1. CaAl2Sb2O7 in R32: r2SCAN meta-GGA calculated density 4.10 g cm⁻³, energy above the lowest-energy combination of other phases 54 meV atom⁻¹, E_coh per atom 5.36 eV per atom
2. HfPtZn in Cmcm: r2SCAN meta-GGA calculated density 14.27 g cm⁻³, energy above the lowest-energy combination of other phases -51 meV atom⁻¹, E_coh per atom 5.41 eV per atom, D(EF) 0.39 per eV per atom